Simulation summary

formula & symmetry & system & theory & result \\
\hline
Pd$_2$AgSn & Fm$\bar{3}$m & - & DFT (r2SCAN) & a 6.442 Å \\
Fe$_4$Co$_2$Pt$_5$Ni$_5$ & Amm2 & point defect Ga$_\text{Pt}$ (next to 2 Co, 4 Fe, 2 Ni and 4 Pt), 1 in 10 & DFT (r2SCAN) & a 3.700 Å; lattice parameter b 7.462 Å; c lattice constant 14.55 Å; doped-site bond distance d$_{avg}$, averaged over the 12 nearest neighbours 2.646 Å; ΔV$_{atom}$/V$_{atom}$ -0.473 % \\
MgAg$_2$SiTe$_4$ & I$\bar{4}$2m & - & hybrid DFT (HSE06) & a 6.280 Å; c lattice constant 12.71 Å; crystal density 5.157 g/cm^3; ⟨d$_{NN}$⟩ 2.632 Å; minimum interatomic distance 2.528 Å \\
Ta$_6$VRu & I4/mmm & point defect Sn$_\text{V}$, 1 in 4 & DFT (r2SCAN) & a 4.584 Å; c lattice constant 12.98 Å; doped-site bond distance d$_{avg}$, averaged over the 8 nearest neighbours 2.864 Å; ΔV$_{atom}$/V$_{atom}$ 1.516 % \\
HfZrIrNi & F$\bar{4}$3m & - & DFT (r2SCAN) & a 6.471 Å; crystal density 12.76 g/cm^3; ⟨d$_{NN}$⟩ 2.802 Å; average nearest-neighbor distance around Ni (CN = 8) 2.802 Å \\
chalcopyrite copper aluminum telluride & - & point defect Pt$_\text{Al}$, 1 in 10 & DFT (r2SCAN) & a 6.058 Å; c lattice constant 11.87 Å; doped-site bond distance d$_{avg}$, averaged over the 4 nearest neighbours 2.609 Å; ΔV$_{atom}$/V$_{atom}$ -0.620 % \\
strontium zirconium selenide & Pnma & point defect Cl$_\text{Se}$ (next to 3 Zr), 1 in 24 & DFT (r2SCAN) & a 9.047 Å; lattice parameter b 3.979 Å; c lattice constant 14.52 Å; doped-site bond distance d$_{avg}$, averaged over the 3 nearest neighbours 2.778 Å; ΔV$_{atom}$/V$_{atom}$ -0.459 % \\
LuBi$_2$O$_4$At & P4/mmm & point defect Mg$_\text{Bi}$, 1 in 8 & DFT (r2SCAN) & a 3.858 Å; c lattice constant 10.18 Å; doped-site bond distance d$_{avg}$, averaged over the 4 nearest neighbours 2.024 Å; ΔV$_{atom}$/V$_{atom}$ 1.668 % \\
YCuBC & P4/nmm & - & DFT (r2SCAN) & a 3.573 Å; c lattice constant 7.891 Å \\
CdHg$_3$Zn$_2$S$_6$ & P3m1 & point defect Au$_\text{Zn}$ (site 2 of 2), 1 in 6 & DFT (r2SCAN) & a 4.062 Å; c lattice constant 19.98 Å; doped-site bond distance d$_{avg}$, averaged over the 4 nearest neighbours 2.616 Å; ΔV$_{atom}$/V$_{atom}$ 0.772 % \\
CsHPtF6 & C2 & Fe substituting for Pt, 1 in 4 & DFT (r2SCAN) & a 7.980 Å; lattice parameter b 8.500 Å; c lattice constant 4.818 Å; doped-site bond distance d$_{avg}$, averaged over the 6 nearest neighbours 1.878 Å; ΔV$_{atom}$/V$_{atom}$ -1.093 % \\
Pd$_7$In & Fm$\bar{3}$m & point defect Pb$_\text{In}$, 1 in 4 & DFT (r2SCAN) & a 7.920 Å; doped-site bond distance d$_{avg}$, averaged over the 12 nearest neighbours 2.826 Å; ΔV$_{atom}$/V$_{atom}$ 0.722 % \\
MgZrNi$_2$Bi$_2$ & Fdd2 & - & DFT (r2SCAN) & a 8.793 Å; lattice parameter b 8.795 Å; c lattice constant 12.43 Å \\
Sc$_5$Bi & Cmmm & - & DFT (r2SCAN) & a 4.452 Å; lattice parameter b 14.40 Å; c lattice constant 4.539 Å; crystal density 4.951 g/cm^3; ⟨d$_{NN}$⟩ 3.161 Å; minimum interatomic distance 3.122 Å \\
LaFAt2 & R3m & - & r2SCAN+D3(BJ) & a 4.319 Å; c lattice constant 24.53 Å \\
lithium orthoantimonate & P2/c & point defect S$_\text{O}$ (6-fold site), 6.25% S & DFT-PBEsol & a 5.227 Å; lattice parameter b 6.238 Å; c lattice constant 5.196 Å; doped-site bond distance d$_{avg}$, averaged over the 6 nearest neighbours 2.322 Å; ΔV$_{atom}$/V$_{atom}$ 6.268 % \\